Simulation summary

[r²SCAN+rVV10] BaSm2O4 [Pnma] (remark: 4f moments left out): net magnetization = 0.00 Bohr magnetons per atom
[DFT-PBE] BaLaON [P21/c]: net magnetization = 0.00 Bohr magnetons per atom